{"compound": "FrRu(SO4)2", "space_group": "C2/m", "method": "DFT-HSE06", "computed band gap [eV]": 2.40}
{"compound": "La2Y2CSb2", "space_group": "I4/mmm", "method": "r2SCAN+rVV10", "elastic constant (C11) [GPa]": 144, "elastic constant (C12) [GPa]": 32.9, "elastic constant (C13) [GPa]": 38.1, "elastic constant (C33) [GPa]": 129, "elastic constant (C44) [GPa]": 18.2, "elastic constant (C66) [GPa]": 62.1}
{"compound": "Ba3Sb2P", "space_group": "P-62m", "method": "r2SCAN+rVV10", "computed least direct gap [eV]": 0.91, "computed band gap with spin-orbit coupling [eV]": 0.37}
{"compound": "Ra2BiFeO6", "space_group": "Fm-3m", "method": "r2SCAN+U shifted to the HSE06 gap", "refractive index at long wavelengths": 2.51, "electronic permittivity": 6.28, "refractive index at 589 nm": 3.03, "onset of direct absorption at 1 per μm [eV]": 1.62, "computed onset above band gap [eV]": 0.73, "onset of direct absorption at 10 per μm [eV]": 2.14}